DFT results

## Ba2Th2SbAs3 [R-3m]
HSE06 results
calculated VBM–CBM gap: 0.4 eV